[r²SCAN] cubic NiAl (nickel monoaluminide) (Pm-3m, cubic), interstitial-substitutional H-O pair, with O replacing Ni and displaced from the ideal lattice site,, CsCl-type structure, 108-site supercell, separation 2.47 Å, 2 shared host neighbours, H with 2 Ni and 2 Al neighbours, O with 4 Al and 1 Ni neighbours: change in the relaxation volume on pairing = 0.2 Å³, largest displacement of a host atom = 0.29 Å, Bader charge of H = -0.65 e, shortest H-Ni distance = 1.59 Å, Bader charge of O = -1.70 e, shortest O-Al distance = 1.94 Å